DFT results

According to WC, RuN2 in Pnnm has a density of states within about 0.2 eV of the Fermi level of 0.400 states/eV per atom.
At the optPBE-vdW level, the (110) La2AuGe surface in Fm-3m (10.5 Å film) shows a density of states within about 0.2 eV of the Fermi level of 0.964 states/eV per atom.
At the DFT (LDA) level, Ta2NiSi2 in C2/m shows a density of states within about 0.2 eV of the Fermi level of 0.203 states/eV per atom.
At the hybrid DFT (HSE06) level, a (100) film of MoRu2Ni (about 8 Å thick ({11-20} on the underlying hexagonal axes), with Pt for the outermost Ni) shows a density of states within about 0.2 eV of the Fermi level of 0.628 states/eV per atom.
At the DFT (r2SCAN) level, a thin film exposing the (101) face of Ti2Pd (about 12 Å thick, with Mg for the outermost Ti) shows a density of states within about 0.2 eV of the Fermi level of 0.793 states/eV per atom.
At the DFT (r2SCAN) level, a thin film exposing the (001) face of Ni4Al (about 7 Å thick, with Ga for the outermost Al) (remark: doubtful: the cells may be in different spin or electronic states, so their differences needn't come from the stated change) shows a density of states within about 0.2 eV of the Fermi level of 1.078 states/eV per atom, a spin polarisation near the Fermi level of -62.28 % and a largest spin moment on one atom of 0.520 μB.
According to r²SCAN+SOC, the (100) MoIr4Cu3Al4 surface in C2 (4.1 Å film) has a density of states within about 0.2 eV of the Fermi level of 0.703 states/eV per atom.
At the hybrid DFT (HSE06) level, the (100) YFePdSi2 surface in I-4m2 (7.9 Å film) shows a density of states within about 0.2 eV of the Fermi level of 0.315 states/eV per atom, a spin polarisation near the Fermi level of 28.33 % and a largest spin moment on one atom of 2.577 μB.
At the r²SCAN+SOC level, La2Pd2SiAs in P-6m2 shows a density of states within about 0.2 eV of the Fermi level of 0.492 states/eV per atom.
According to hybrid DFT (HSE06), the (11-20) SrPt2Ge surface in P63/mmc (10.8 Å film) (remark: doubtful) has a density of states within about 0.2 eV of the Fermi level of 0.341 states/eV per atom.
According to MS-PBEl, Mg3PdCu in Cmcm has a density of states within about 0.2 eV of the Fermi level of 0.333 states/eV per atom.
According to PBEsol+D3(BJ), the (0001) Au2Ga2Sb surface in P63/mmc (19.2 Å film) (remark: doubtful) has a density of states within about 0.2 eV of the Fermi level of 0.273 states/eV per atom.
According to DFT (PBEsol), Y2CoAl4Ge2 in I4/mmm has a density of states within about 0.2 eV of the Fermi level of 0.250 states/eV per atom.
According to hybrid DFT (HSE06), the (10-10) RuCu2Al6 surface in P-3m1 (10.5 Å film) has a density of states within about 0.2 eV of the Fermi level of 0.349 states/eV per atom.
According to DFT (r2SCAN), the (010) Hf3Pd2NiGaAl2 surface in Amm2 (18.2 Å film) has a density of states within about 0.2 eV of the Fermi level of 0.457 states/eV per atom.
At the DFT (r2SCAN) level, the (110) surface of Ca4AuSnN2 in Amm2 (4.3 Å film) shows a density of states within about 0.2 eV of the Fermi level of 0.450 states/eV per atom.
At the DFT (r2SCAN) level, the (010) surface of Hf3BSe3 in P21/m (3.6 Å film) shows a density of states within about 0.2 eV of the Fermi level of 0.313 states/eV per atom.
At the r²SCAN+D3(BJ) level, SnAs in P63/mmc shows a density of states within about 0.2 eV of the Fermi level of 0.228 states/eV per atom and a mean Fermi velocity of 11.08 10⁵ m/s.
According to HSE12s, UIrSi3 in I4mm has a density of states within about 0.2 eV of the Fermi level of 0.305 states/eV per atom, a spin polarisation near the Fermi level of 24.43 % and a largest spin moment on one atom of 2.459 μB.
At the TM level, the (110) Ba3O2 surface in I41md (10.9 Å film) shows a density of states within about 0.2 eV of the Fermi level of 0.549 states/eV per atom.
According to hybrid DFT (HSE06), TaV2Ru in F-43m has a density of states within about 0.2 eV of the Fermi level of 0.568 states/eV per atom and a mean Fermi velocity of 5.123 10⁵ m/s.
At the v2-sregTM level, a thin film exposing the (10-10) face of YPt2Ga (about 11 Å thick (on the ordered crystal's own axes), with Au for the outermost Pt) shows a density of states within about 0.2 eV of the Fermi level of 0.528 states/eV per atom.
At the PBEsol+D3(BJ) level, Cu4As in I4/m shows a density of states within about 0.2 eV of the Fermi level of 0.284 states/eV per atom.
At the DFT (LDA) level, a thin film exposing the (11-20) face of Ti2GaN (about 9 Å thick (on the ordered crystal's own axes), with Hf for the outermost Ti) shows a density of states within about 0.2 eV of the Fermi level of 0.600 states/eV per atom and a largest spin moment on one atom of 0.001 μB.